Calculated properties

compound	space group	system	theory	remark	result
CaCoF5	C2/m	-3% biaxial strain in the (001) plane	PBEsol+DMFT	-	largest lasting moment of a d shell in the paramagnet 3.791 μB; largest instantaneous moment of a d shell 3.815 μB
triclinic CuFeBr2I2	P1, #1	biaxial ε∥ = -1%, (001) plane	r2SCAN+rVV10	-	calculated band gap 0.82 eV
rhombohedral Ge7Si6C	R3m, #160	-	MACE-MPA-0 (machine-learned potential)	-	formation energy 0.18 eV per atom
tetragonal MnFeS2	P-4m2, #115	-1.5% biaxial (001) strain at constant perpendicular cell length	rev-vdW-DF2+SOC	not the ground state; doubtful	magnetic moment 0.32 μB per atom
Cu4Zn5	I4/mmm	+2% biaxial strain in the (001) plane	r2SCAN	-	volume 12.8 Å³ per atom
trigonal NaSrRhF6	P312, #149	+2.4% biaxial (0001) strain at constant perpendicular cell length	r2SCAN	doubtful	electron effective mass 5.01 electron masses
tetragonal GaPd6Te	P4/mmm, #123	-	r2SCAN	-	density 11.08 g/cm³; mean distance to the nearest neighbour 2.756 Å; lattice constant a 3.985 Å; lattice constant c 7.891 Å; mean distance from the Ga site to its 12 nearest neighbours 2.762 Å
trigonal Zr2TiS4Se2	P3m1, #156	-	LDA+SOC	-	calculated band gap 0.00 eV